Simulation summary

At the r²SCAN level, Co$_4$RhIr (space group Immm) shows a saturation magnetization of 1.51 T and a spin polarization P at the Fermi energy of -35 %.